Calculated properties

Task: estimate the PET-OMat-S (machine-learned potential) result for orthorhombic HfTiNbN3 [Imm2].
Answer: mean atomic volume 10.9 Å³/atom